DFT results

| crystal | system | theory | remark | out-of-plane IR intensity per cell [km/mol] |
|---|---|---|---|---|
| β-Si$_{3}$N$_{4}$(0001) with 6.0 NH$_{2}$/nm² and 6.0 NH/nm² | band of the less bonded N-H stretch of hydrogen-bonded NH2 bonded to Hf and Si (one mode per cell) at the reacting site before the step N-HfCl3* + NH3 → N-HfCl2(NH2)* + HCl (earlier: HfCl4 binds at N-H and loses Cl as HCl), A$_{cell}$ = 1.5 nm² | rev-vdW-DF2 | not checked against measurements | 0.3 |
| low-cristobalite SiO$_{2}$(101) (single-silanol coverage: 4.9 nm⁻²) | band of the umbrella of CH3 bonded to Si (3 modes per cell) at the reacting site before the step O-SiMe3* + SiH2(NEt2)2 → O-SiH2(NEt2)* + SiMe3(NEt2) (earlier: SiMe3(NMe2) binds at O-H and loses NMe2 as HNMe2), A$_{cell}$ = 1.6 nm² | DFT (PBEsol) | not checked against measurements | 21 |
| O/Ru(0001) at θ = 1/4 ML, hcp hollow sites, (2×2) | band of the symmetric C-H stretch of CH3 bonded to N (6 modes per cell) at the reacting site after the step Ti(NMe2)4 → Ti(NMe2)3* + NMe2*, A$_{cell}$ = 1.0 nm² | DFT (PBEsol) | not checked against measurements; the product may have lower forms | 87 |